Relaxed structures from a DFT study of a neutral Al atom on C's site in H-covered diamond(001)-2×1

They can include metastable forms and reference structures, such as a clean host or a free molecule. Learned potentials proposed many of the starting structures, and made any amorphous part.

A slab (AlC223H31), relaxed in r2SCAN+rVV10 with the first 48 atoms held:
255
Lattice="10.0618 0 0 0 10.0618 0 0 0 25" pbc="T T F"
H 1.184 0 6
H 3.847 0 6
H 6.215 0 6
H 8.878 0 6
H 1.184 2.515 6
H 3.847 2.515 6
H 6.215 2.515 6
H 8.878 2.515 6
H 1.184 5.031 6
H 3.847 5.031 6
H 6.215 5.031 6
H 8.878 5.031 6
H 1.184 7.546 6
H 3.847 7.546 6
H 6.215 7.546 6
H 8.878 7.546 6
C 0.8 0 7.01
C 4.231 0 7.01
C 5.831 0 7.01
C 9.262 0 7.01
C 0.8 2.515 7.01
C 4.231 2.515 7.01
C 5.831 2.515 7.01
C 9.262 2.515 7.01
C 0.8 5.031 7.01
C 4.231 5.031 7.01
C 5.831 5.031 7.01
C 9.262 5.031 7.01
C 0.8 7.546 7.01
C 4.231 7.546 7.01
C 5.831 7.546 7.01
C 9.262 7.546 7.01
C 1.258 1.258 7.785
C 3.773 1.258 7.785
C 6.289 1.258 7.785
C 8.804 1.258 7.785
C 1.258 3.773 7.785
C 3.773 3.773 7.785
C 6.289 3.773 7.785
C 8.804 3.773 7.785
C 1.258 6.289 7.785
C 3.773 6.289 7.785
C 6.289 6.289 7.785
C 8.804 6.289 7.785
C 1.258 8.804 7.785
C 3.773 8.804 7.785
C 6.289 8.804 7.785
C 8.804 8.804 7.785
C 2.516 1.258 8.623
C 7.546 1.258 8.623
C 2.516 3.773 8.623
C 7.546 3.773 8.623
C 2.516 6.288 8.623
C 7.546 6.288 8.623
C 2.516 8.804 8.624
C 7.546 8.804 8.623
C 0 1.258 8.782
C 5.031 1.258 8.782
C 0 3.773 8.781
C 5.031 3.773 8.782
C 0 6.288 8.782
C 5.031 6.288 8.782
C 0 8.804 8.782
C 5.031 8.804 8.782
C 2.516 0 9.546
C 7.546 0.001 9.546
C 2.516 2.516 9.547
C 7.546 2.516 9.546
C 2.516 5.031 9.547
C 7.546 5.03 9.546
C 2.516 7.546 9.546
C 7.546 7.546 9.546
C 0 0 9.633
C 5.031 0 9.633
C 0 2.516 9.633
C 5.031 2.516 9.633
C 0 5.031 9.633
C 5.031 5.031 9.633
C 0 7.546 9.633
C 5.031 7.546 9.633
C 1.27 0.001 10.48
C 3.762 0.001 10.481
C 6.3 0.001 10.481
C 8.791 0.001 10.48
C 1.27 2.516 10.481
C 3.762 2.516 10.481
C 6.3 2.516 10.481
C 8.792 2.516 10.481
C 1.27 5.03 10.481
C 3.762 5.03 10.481
C 6.3 5.03 10.481
C 8.792 5.03 10.481
C 1.27 7.546 10.48
C 3.762 7.546 10.481
C 6.3 7.546 10.481
C 8.791 7.546 10.48
C 1.271 1.259 11.37
C 3.761 1.259 11.371
C 6.301 1.259 11.371
C 8.79 1.259 11.369
C 1.271 3.773 11.371
C 3.761 3.773 11.372
C 6.301 3.773 11.372
C 8.79 3.773 11.371
C 1.271 6.287 11.37
C 3.761 6.287 11.371
C 6.301 6.287 11.371
C 8.79 6.287 11.369
C 1.272 8.804 11.368
C 3.762 8.804 11.369
C 6.301 8.804 11.369
C 8.79 8.804 11.367
C 0 1.259 12.255
C 2.517 1.259 12.262
C 5.031 1.26 12.259
C 7.545 1.26 12.263
C 0 3.773 12.256
C 2.517 3.773 12.264
C 5.031 3.773 12.262
C 7.545 3.773 12.264
C 0 6.288 12.255
C 2.517 6.287 12.262
C 5.031 6.287 12.259
C 7.545 6.286 12.263
C 2.518 8.804 12.26
C 5.032 8.804 12.257
C 7.545 8.804 12.261
C 10.061 8.804 12.252
C -0.001 -0.001 13.145
C 2.517 0.001 13.144
C 7.546 0.002 13.144
C 2.517 2.517 13.149
C 2.517 5.029 13.149
C -0.001 7.547 13.145
C 2.517 7.545 13.144
C 7.546 7.544 13.144
C 5.032 0.001 13.151
C 0 2.517 13.151
C 5.03 2.517 13.159
C 7.544 2.518 13.15
C 0 5.03 13.151
C 5.03 5.029 13.159
C 7.544 5.029 13.15
C 5.032 7.545 13.151
C 3.763 0.002 14.038
C 6.303 0.003 14.038
C 8.791 0 14.032
C 1.272 2.515 14.038
C 3.761 2.518 14.048
C 6.299 2.519 14.05
C 8.789 2.516 14.038
C 1.272 5.031 14.038
C 3.761 5.029 14.048
C 6.299 5.028 14.05
C 8.789 5.03 14.038
C 1.269 7.548 14.029
C 3.763 7.544 14.038
C 6.303 7.543 14.038
C 8.791 7.547 14.032
C 1.269 10.06 14.029
C 1.268 1.25 14.916
C 3.762 1.261 14.934
C 6.302 1.263 14.935
C 8.791 1.255 14.922
C 1.274 3.773 14.931
C 3.758 3.773 14.949
C 8.789 3.773 14.928
C 1.268 6.296 14.916
C 3.762 6.285 14.934
C 6.302 6.284 14.935
C 8.791 6.291 14.922
C 1.271 8.804 14.917
C 3.763 8.804 14.92
C 6.308 8.804 14.919
C 8.793 8.804 14.921
C 6.294 3.773 14.952
C 5.041 8.804 15.749
C -0.001 1.254 15.758
C 5.035 1.265 15.785
C 5.016 3.773 15.814
C 10.061 3.773 15.763
C -0.001 6.292 15.758
C 5.035 6.282 15.785
C 0.002 8.804 15.758
C 2.504 1.245 15.856
C 7.553 1.255 15.868
C 2.519 3.773 15.886
C 7.546 3.773 15.88
C 2.504 6.301 15.856
C 7.553 6.292 15.868
C 2.512 8.804 15.859
C 7.552 8.804 15.865
C 10.06 2.512 16.609
C 10.06 5.035 16.609
C 0.002 7.548 16.61
C 5.041 7.555 16.604
C 0.002 10.06 16.61
C 5.041 10.053 16.604
C 5.019 2.529 16.685
C 5.019 5.017 16.685
C 2.5 2.478 16.791
C 7.557 2.502 16.796
C 7.557 5.045 16.796
C 2.5 5.068 16.791
C 7.553 7.55 16.792
C 2.516 7.558 16.784
C 2.516 10.05 16.784
C 7.553 10.058 16.792
C 3.782 2.384 17.631
C 1.166 2.505 17.59
C 8.9 2.511 17.605
C 1.166 5.041 17.59
C 8.9 5.035 17.605
C 3.782 5.162 17.631
C 8.897 7.549 17.602
C 1.172 7.55 17.601
C 3.874 7.587 17.584
C 6.21 7.555 17.598
C 3.874 10.021 17.584
C 1.172 10.058 17.601
C 6.21 10.053 17.598
C 8.897 10.06 17.602
C 6.238 2.509 17.651
C 6.238 5.038 17.651
C 4.204 1.162 18.408
C 5.853 1.227 18.425
C 0.813 1.255 18.41
C 9.254 1.254 18.414
C 0.831 3.773 18.392
C 9.273 3.773 18.41
C 0.813 6.291 18.41
C 5.853 6.32 18.425
C 9.254 6.292 18.414
C 4.204 6.385 18.408
C 0.814 8.804 18.413
C 4.225 8.804 18.391
C 5.851 8.804 18.406
C 9.253 8.804 18.413
C 6.19 3.773 18.544
Al 4.264 3.773 18.772
H 6.943 3.773 19.325
H 3.785 1.079 19.42
H 6.267 1.193 19.438
H 1.248 1.26 19.416
H 8.823 1.253 19.421
H 1.255 3.773 19.406
H 8.885 3.773 19.431
H 1.248 6.286 19.416
H 8.823 6.293 19.421
H 6.267 6.354 19.438
H 3.785 6.467 19.42
H 1.245 8.804 19.42
H 3.782 8.804 19.394
H 6.276 8.804 19.416
H 8.822 8.804 19.42
